ordered Zr₀.₅Ti₀.₅N [R3̄m], neutral O in an interstitial position, simulation box of 28 atoms | DFT (LDA) | electronic DOS in a window of about ±0.4 eV centered on the Fermi energy: 0.352 states/eV per atom
Hf₆NiSb₂ [P31m], Cd replacing Sb, 1/6 substitution | DFT-PBEsol | electronic DOS in a window of about ±0.4 eV centered on the Fermi energy: 0.745 states/eV per atom
MoW₂N₃ [P31c], vanadium replacing W (site 1 of 2), 1/12 substitution | optB88-vdW | electronic DOS in a window of about ±0.4 eV centered on the Fermi energy: 0.548 states/eV per atom
C15 ZrV₂ [Fd3̄m] | DFT (LDA) | electronic DOS in a window of about ±0.4 eV centered on the Fermi energy: 1.897 states/eV per atom
HfSn₃Se₈ [R3̄m], P replacing Se (next to 3 Sn), 1/16 substitution | r²SCAN+rVV10 (remark: doubtful) | electronic DOS in a window of about ±0.4 eV centered on the Fermi energy: 0.245 states/eV per atom
Hf₃Ta₂S₆Se₄ [P3m1] | rev-vdW-DF2 | electronic DOS in a window of about ±0.4 eV centered on the Fermi energy: 0.280 states/eV per atom
ZrWC₂ [R3̄m] | DFT-PBEsol | electronic DOS in a window of about ±0.4 eV centered on the Fermi energy: 0.295 states/eV per atom
CSi₄ [C2/m], neutral vacant Si site (site 2 of 4), simulation box of 30 atoms | DFT-r2SCAN | electronic DOS in a window of about ±0.4 eV centered on the Fermi energy: 0.092 states/eV per atom